Simulation summary

the aqueous cleavage of the Si-Si bond of Si(SiH3)(OH)2-SiH3 (a cluster model of silicon) by water, 3 further explicit waters, in pure water, an alternative to the lowest path found, associative path by r²SCAN-D4/SMD//B3LYP-D4 (remark: this method missed its lab check) → effective activation Gibbs energy at 25 °C (maximum rise above the lowest preceding minimum, reactants included) 83.5 kJ/mol
HO2⁻-induced Si–O scission in Si(OSiH3)2F-OSiH3 (a cluster mimicking SiO2) in aqueous medium via a pathway that preserves the reagent's O–O bond, associative attack at 1 molar etchant, with 3 more water molecules included explicitly by LC-ωPBE-D3(BJ)/SMD//B3LYP-D4 (remark: this method missed its lab check) → activation free energy at 25 °C (largest rise from the reactants or any earlier minimum, on or off the pathway) 70.0 kJ/mol, log10 of the Eyring rate constant per bond (s⁻¹) at 25 °C and 1 M etchant 0.5
the aqueous cleavage of the Si-O bond of Si(CH3)3-OSiH3 (a cluster model of a low-k organosilicate) by HCl, 3 further explicit waters, etchant at 1 mol/L, its parts already together, direct path with no adduct by ωB97M-V/SMD//B3LYP-D4 (remark: this method missed its lab check) → effective activation Gibbs energy at 25 °C (maximum rise above the lowest preceding minimum, reactants included) 87.2 kJ/mol, log10 of the Eyring rate constant per bond (s⁻¹) at 25 °C and 1 M preassociated etchant -2.5
breaking of the Ge-H bond by aqueous HF2⁻ in germanium modeled as the cluster GeH(GeH3)2-H, 1 further explicit water, etchant at 1 mol/L, direct path with no adduct by LC-ωPBE-D3(BJ)/SMD//B3LYP-D4 (remark: this method missed its lab check; with so few waters the separated reactants lie too high, so the etchant seems too reactive; ωB97M-V's barriers for Ge and SiGe are far above those from measured etch rates) → effective activation Gibbs energy at 25 °C (maximum rise above the lowest preceding minimum, reactants included) 142.9 kJ/mol, log10 of the Eyring rate constant per bond (s⁻¹) at 25 °C and 1 M etchant -12.2
HCl-mediated Si–N bond cleavage in the Si(NH2)3-N(SiH3)2 cluster model of SiN_x in water, extra explicit H2O: 3, etchant: 1 mol/L, preassociated, pathway: direct, no adduct by ωB97M-V/SMD//B3LYP-D4 (remark: this method missed its lab check; probably overstates the barrier, as another protonated group would leave first; ωB97M-V's Si-N barriers are far below those from measured etch rates) → activation free energy at 25 °C (largest rise from the reactants or any earlier minimum, on or off the pathway) 164.9 kJ/mol, log10 of the Eyring rate constant per bond (s⁻¹) at 25 °C and 1 M preassociated etchant -16.1
aqueous Ga(OH)F(H2O)-OGa(OH)2(H2O) + HF + H3O⁺ reaction (Ga–O cleavage, Ga2O3 cluster model), extra explicit H2O: 3, etchant: 1 M and pre-associated, path: alternative to the lowest found, first step: metal binds the incoming group by ωB97M-V/SMD//B3LYP-D4 (remark: this method missed its lab check; the metal has fewer neighbors than in many solids, so may react far more easily than its film; the metal may hold too few waters; ωB97M-V's barriers on metals are below measured ones; forms with a further bridge, which can be much lower, were left out) → effective activation Gibbs energy at 25 °C (maximum rise above the lowest preceding minimum, reactants included) 48.8 kJ/mol
the aqueous cleavage of the W-O bond of WO2(OH)-OWO2OH (a cluster model of WO3) by OH⁻, 1 further explicit water, etchant at 1 mol/L, hydrolysis by ωB97M-V/SMD//B3LYP-D4 (remark: this method missed its lab check; the metal has fewer neighbors than in many solids, so may react far more easily than its film; the metal may hold too few waters; with so few waters the separated reactants lie too high, so the etchant seems too reactive; ωB97M-V's barriers on metals are below measured ones; forms with a further bridge, which can be much lower, were left out) → effective activation Gibbs energy at 25 °C (maximum rise above the lowest preceding minimum, reactants included) 5.7 kJ/mol, log10 of the Eyring rate constant per bond (s⁻¹) at 25 °C and 1 M etchant 11.8
Si–Si bond rupture in aqueous medium with HF2⁻ as the etching species (silicon represented by the cluster Si(SiH3)(OH)F–SiH3), associative attack at 1 molar etchant, with 3 more water molecules included explicitly by ωB97M-V/C-PCM//B3LYP-D4 (remark: this method missed its lab check) → effective activation Gibbs energy at 25 °C (maximum rise above the lowest preceding minimum, reactants included) 51.0 kJ/mol, log10 of the Eyring rate constant per bond (s⁻¹) at 25 °C and 1 M etchant 3.9
aqueous Ge-S scission with OH⁻ as the etching species (GeH2(OH)-SGeH3 cluster for GeS2), associative attack at 1 molar etchant, with 3 more water molecules included explicitly by ωB97M-V/SMD//B3LYP-D4 (remark: this method missed its lab check) → effective activation Gibbs energy at 25 °C (maximum rise above the lowest preceding minimum, reactants included) 40.3 kJ/mol, log10 of the Eyring rate constant per bond (s⁻¹) at 25 °C and 1 M etchant 5.7, log k2 (Eyring, per bond, k2 in M⁻¹ s⁻¹, 25 °C, infinite dilution) 5.7
Si-Si bond oxidation step with HO2⁻(aq) for SiHF-Si on a (100)-like edge of a ten-atom cage cluster cut from bulk Si and terminated with H, 3 extra explicit H2O, [etchant] = 1 M, multistep oxidation pathway by r²SCAN-D4/SMD//B3LYP-D4 (remark: this method missed its lab check) → effective activation Gibbs energy at 25 °C (maximum rise above the lowest preceding minimum, reactants included) 22.0 kJ/mol, log10 of the Eyring rate constant per bond (s⁻¹) at 25 °C and 1 M etchant 8.9
H3PO4-mediated Si–N bond cleavage in the Si(NH2)2(OH)-NHSiH3 cluster model of SiN_x in water, microsolvated by 3 extra waters, 1 mol/L etchant, associative route, not the most favorable path found by LC-ωPBE-D3(BJ)/SMD//B3LYP-D4 (remark: this method missed its lab check; ωB97M-V's Si-N barriers are far below those from measured etch rates) → effective activation Gibbs energy at 25 °C (maximum rise above the lowest preceding minimum, reactants included) 55.9 kJ/mol
the aqueous cleavage of the Si-Sn bond of SiH3-SnH3 (a cluster model of SiGeSn) by HF2⁻, 3 further explicit waters, etchant at 1 mol/L, associative path by r²SCAN-D4/SMD//B3LYP-D4 (remark: this method missed its lab check) → effective activation Gibbs energy at 25 °C (maximum rise above the lowest preceding minimum, reactants included) 55.3 kJ/mol, log10 of the Eyring rate constant per bond (s⁻¹) at 25 °C and 1 M etchant 3.1
reaction of F⁻ with the GeH2(GeH3)–H cluster model of Ge that breaks the Ge–H bond in water, 3 extra explicit H2O, [etchant] = 1 M, direct route, no adduct by LC-ωPBE-D3(BJ)/SMD//B3LYP-D4 (remark: this method missed its lab check; ωB97M-V's barriers for Ge and SiGe are far above those from measured etch rates) → effective activation Gibbs energy at 25 °C (maximum rise above the lowest preceding minimum, reactants included) 180.3 kJ/mol, log10 of the Eyring rate constant per bond (s⁻¹) at 25 °C and 1 M etchant -18.8
Si–Si oxidation in SiH(SiH3)2–SiH3 (Si cluster model) by CH3COOOH(aq), one-step oxidation, [etchant] = 1 M, 3 extra explicit H2O by ωB97M-V/C-PCM//B3LYP-D4 (remark: this method missed its lab check) → effective activation Gibbs energy at 25 °C (maximum rise above the lowest preceding minimum, reactants included) 121.2 kJ/mol, log10 of the Eyring rate constant per bond (s⁻¹) at 25 °C and 1 M etchant -8.4
aqueous cleavage of the Si-Si bond of SiH3-SiH3 (a cluster model of silicon) by F⁻, associative attack at 1 molar etchant, with 3 more water molecules included explicitly by ωB97M-V/C-PCM//B3LYP-D4 (remark: this method missed its lab check) → effective activation Gibbs energy at 25 °C (maximum rise above the lowest preceding minimum, reactants included) 81.3 kJ/mol, log10 of the Eyring rate constant per bond (s⁻¹) at 25 °C and 1 M etchant -1.4
rupture of the silicon-silicon dimer bond of SiH-Si by the aqueous OH⁻ anion in a model silicon cluster (a nine-atom cage taken from Si(100) and passivated with hydrogen), associative attack at 1 molar etchant, with 3 more water molecules included explicitly by r²SCAN-D4/SMD//B3LYP-D4 (remark: this method missed its lab check) → effective activation Gibbs energy at 25 °C (maximum rise above the lowest preceding minimum, reactants included) 48.5 kJ/mol, log10 of the Eyring rate constant per bond (s⁻¹) at 25 °C and 1 M etchant 4.3
aqueous Ge-Si scission with F⁻ as the etching species (Ge(SiH3)F2-SiH3 cluster for SiGe), associative attack at 1 molar etchant, with 3 more water molecules included explicitly by ωB97M-V/C-PCM//B3LYP-D4 (remark: this method missed its lab check; B3LYP-D4 and ωB97M-V disagree, so the saddle may be misplaced; ωB97M-V's barriers for Ge and SiGe are far above those from measured etch rates) → effective activation Gibbs energy at 25 °C (maximum rise above the lowest preceding minimum, reactants included) 121.8 kJ/mol, log10 of the Eyring rate constant per bond (s⁻¹) at 25 °C and 1 M etchant -8.5
wet-chemical scission of the organosilicate low-k model compound Si(OH)3–CH3 at its Si–C bond by F⁻ plus NH4⁺ in aqueous medium, microsolvated by 3 additional H2O, c(preassociated etchant) = 1 mol/L, associative path by DLPNO-CCSD(T)/CBS//B3LYP-D4 plus ωB97M-V/SMD solvation (remark: this method missed its lab check) → effective activation Gibbs energy at 25 °C (maximum rise above the lowest preceding minimum, reactants included) 167.4 kJ/mol, log10 of the Eyring rate constant per bond (s⁻¹) at 25 °C and 1 M preassociated etchant -16.5
ethylenediamine-assisted hydrolysis of the Si–O bond in SiF3-OSiH3 (SiO2 cluster model) in aqueous solution, 1 M etchant plus 3 more explicit water molecules, associative channel, second alternative to the lowest channel identified by ωB97M-V/SMD//B3LYP-D4 (remark: this method missed its lab check; rough, as a constrained structure stands in for a saddle) → effective activation Gibbs energy at 25 °C (maximum rise above the lowest preceding minimum, reactants included) 58.3 kJ/mol
aqueous Si-Si bond oxidation reaction Si(OH)3-SiH3 + H2O2 (cluster model of silicon), additional explicit waters: none, etchant: 1 mol/L, oxidation mechanism: stepwise by ωB97M-V/C-PCM//B3LYP-D4 (remark: this method missed its lab check) → effective activation Gibbs energy at 25 °C (maximum rise above the lowest preceding minimum, reactants included) 125.4 kJ/mol, log10 of the Eyring rate constant per bond (s⁻¹) at 25 °C and 1 M etchant -9.2
the aqueous cleavage of the Si-Si bond of Si(SiH3)2(OH)-SiH3 (a cluster model of silicon) by HF2⁻, 6 further explicit waters, etchant at 1 mol/L, an alternative to the lowest path found, associative path by r²SCAN-D4/SMD//B3LYP-D4 (remark: this method missed its lab check) → effective activation Gibbs energy at 25 °C (maximum rise above the lowest preceding minimum, reactants included) 80.8 kJ/mol
the aqueous oxidation of the Ge-Si bond of Ge(SiH3)F2-SiH3 (a cluster model of SiGe) by H2O2, 3 further explicit waters, etchant at 1 mol/L, multistep oxidation by r²SCAN-D4/SMD//B3LYP-D4 (remark: this method missed its lab check; ωB97M-V's barriers for Ge and SiGe are far above those from measured etch rates) → effective activation Gibbs energy at 25 °C (maximum rise above the lowest preceding minimum, reactants included) 49.5 kJ/mol, log10 of the Eyring rate constant per bond (s⁻¹) at 25 °C and 1 M etchant 4.1
the aqueous cleavage of the Ge-H bond of GeH(SiH3)(OH)-H (a cluster model of SiGe) by F⁻, 3 further explicit waters, etchant at 1 mol/L, associative path by ωB97M-V/SMD//B3LYP-D4 (remark: this method missed its lab check; rough, as its top isn't a saddle; ωB97M-V's barriers for Ge and SiGe are far above those from measured etch rates) → effective activation Gibbs energy at 25 °C (maximum rise above the lowest preceding minimum, reactants included) 148.7 kJ/mol, log10 of the Eyring rate constant per bond (s⁻¹) at 25 °C and 1 M etchant -13.3, log k2 (Eyring, per bond, k2 in M⁻¹ s⁻¹, 25 °C, infinite dilution) -13.3
the aqueous cleavage of the Ge-H bond of Ge(GeH3)3-H (a cluster model of germanium) by HF2⁻, 3 further explicit waters, etchant at 1 mol/L, direct path with no adduct by r²SCAN-D4/SMD//B3LYP-D4 (remark: this method missed its lab check; ωB97M-V's barriers for Ge and SiGe are far above those from measured etch rates) → effective activation Gibbs energy at 25 °C (maximum rise above the lowest preceding minimum, reactants included) 122.6 kJ/mol, log10 of the Eyring rate constant per bond (s⁻¹) at 25 °C and 1 M etchant -8.7